* NbTiMo₄ (space group Cmmm, no. 65): GGA-PBEsol (remark: without LO-TO splitting) highest zone-center phonon 270 cm⁻¹